CuBe2GaS4 (I-42m, No. 121) by r²SCAN+rVV10 => magnetic moment 0.00 μ_B/atom
rhombohedral Al4C3 (R-3m) by DFT-r2SCAN => magnetic moment 0.00 μ_B/atom
MnAu2 (I4/mmm, No. 139) by DFT-r2SCAN (remark: the magnetic order is undecided) => magnetic moment 1.41 μ_B/atom; vs experiment: saturation moment per atom = 1.16 μB (in a saturating field, field-induced ferromagnetic state, above 20 kOe)
Cu8Ge8O7N8S (Cm, No. 8) by r²SCANh => magnetic moment 0.00 μ_B/atom